According to DFT (PBEsol), SiC3 (space group P-4m2) (remark: doubtful: the cell and its end members may not have kept one structure) has a mixing energy relative to C and Si in the Fd3̄m structure of 406.0 meV per atom.
According to PET-OMat-S (machine-learned potential), Si7C (space group P-43m) has a mixing energy relative to C and Si in the Fd3̄m structure of 160.6 meV per atom.
At the DFT (PBE) level, Si₃C (space group P4̄m2) (remark: doubtful: the cell and its end members may not have kept one structure) shows a mixing energy relative to C and Si in the Fd3̄m structure of 242.8 meV per atom.